DFT results

crystal  space group  theory  ΔH_f [eV/atom]  measured
ordered Cs0.5Li1.5Pt3  P-31m  DFT-r2SCAN  -0.5  -
Lu1 Na1 O2  P6_3/mmc  DFT-r2SCAN  -3.0  -
ordered Na0.2Li0.8  I4/mmm  DFT (LDA)  0.0  -
Nd1 Sc1 Te3  Cmcm  DFT (LDA)  -1.4  -
As1 Ca6 Ga1 O2  Fm-3m  DFT-r2SCAN  -1.8  -
Cr1 O5 Ti1  C2/c  r2SCAN+rVV10  -2.4  -
CdCl2  I41/amd  r2SCAN+D4  -1.4  CdCl2 (C19, R-3m): formation enthalpy = -391.5 kJ/mol (298.15 K)
Cu1 Eu1 S3 Tm1  Cmcm  DFT-r2SCAN  -1.9  -